* Mg₃HfPt₄ (Pmma): DFT (r2SCAN) spectral width of the hyperbolic region 0.00 eV, C* (CIE L*C*h) 4, CIELAB L* 82, red–green coordinate a* 0.00, CIE b* 4, lowest plasma energy ħω_p over all polarisations 4.13 eV
* La₄Mg₃Co₂ (P2/m): DFT (r2SCAN) spectral width of the hyperbolic region 0.00 eV, C* (CIE L*C*h) 2, CIELAB L* 79.4, red–green coordinate a* 0.00, CIE b* 2, lowest plasma energy ħω_p over all polarisations 1.67 eV
* Sc₂TiCo₅B₂ (P4/mbm): r²SCAN+rVV10 spectral width of the hyperbolic region 0.00 eV, C* (CIE L*C*h) 1, CIELAB L* 76, red–green coordinate a* 1, CIE b* -1, lowest plasma energy ħω_p over all polarisations 1.07 eV
* InGeBi (Pnma): r²SCAN+rVV10 spectral width of the hyperbolic region 0.00 eV, C* (CIE L*C*h) 1, CIELAB L* 92, red–green coordinate a* 0.00, CIE b* 1, lowest plasma energy ħω_p over all polarisations 5.49 eV
* Ti₂NbBi (P4/mmm): r²SCAN+rVV10 spectral width of the hyperbolic region 0.00 eV, C* (CIE L*C*h) 3, CIELAB L* 79, red–green coordinate a* -2, CIE b* 3, lowest plasma energy ħω_p over all polarisations 3.46 eV
* LaPd6Cu6 (Immm): DFT (r2SCAN) spectral width of the hyperbolic region 0.00 eV, C* (CIE L*C*h) 3, CIELAB L* 79, red–green coordinate a* 2, CIE b* 2, lowest plasma energy ħω_p over all polarisations 3.64 eV
* NbSe₅ (C2/m): DFT (r2SCAN) spectral width of the hyperbolic region 0.37 eV, C* (CIE L*C*h) 2, CIELAB L* 73, red–green coordinate a* -2, CIE b* 0.0, lowest plasma energy ħω_p over all polarisations 1.07 eV
* Ba2ZnIn7 (P-4m2): r²SCAN+rVV10 spectral width of the hyperbolic region 0.00 eV, C* (CIE L*C*h) 3, CIELAB L* 82, red–green coordinate a* 0.00, CIE b* -3, lowest plasma energy ħω_p over all polarisations 2.52 eV